Calculated properties

| Compound | Space group | Functional | Result |
|---|---|---|---|
| monoclinic Pu₂UNa₂Se₆ | C2/m | r²SCAN+rVV10 shifted to the HSE06 gap | refractive index approximately perpendicular to (001) at a wavelength of 589 nm 2.34; refractive index for 589 nm light polarised at an angle of 4° to the a-axis 3.40; index of refraction along b at a wavelength of 589 nm 3.86 |
| tetragonal Bi₄PdRh₃Sr₂ | P-4m2 | r²SCAN+rVV10 | 6p orbital population per Bi atom (occupied states) 3.5; occupied Bi 6p band centre relative to EF -3.33 eV |
| monoclinic TaZnSr₂O₆ | C2/m | r2SCAN | Sr 4d partial density of states at the Fermi level per eV per Sr atom 0.020; Zn 3d partial density of states at the Fermi level per eV per Zn atom 0.26; Ta 5d partial density of states at the Fermi level per eV per Ta atom 0.028; O 2p partial density of states at the Fermi level per eV per O atom 0.50 |
| L12 Al₃Lu | Pm-3m | r2SCAN | absorptive part of the interband relative permittivity at 3 eV 23; absorptive part of the interband relative permittivity at 5 eV 7.6 |